Simulation summary

compound & symmetry & case & method & maximum site-projected spin moment [μB] \\
\hline
Cs2Ni3S4 & Fmmm & (110) surface, 10.1 Å film & r2SCAN+rVV10 & 0.731 \\
AuFeF6 & P-1 & - & HSE06 & 4.303 \\
rhombohedral NdOF & - & (0001) facet, 6.5 Å slab & PBEsol & 2.905 \\
GdO$_2$ & C2/m, No. 12 & (010) facet, 3.9 Å slab & PBEsol & 6.792 \\